Calculated properties

With RPBE at r²SCAN's lattice, we obtain for a carbon-for-silicon substitution complexed with a titanium-for-silicon substitution in β-silicon nitride (charge state -2, C1 symmetry) (remark: the ground state's spin is unsure; the defect has a further local mode, which wasn't calculated; further local modes may be missing) a minimum C-N bond distance at the defect site of 1.416 Å.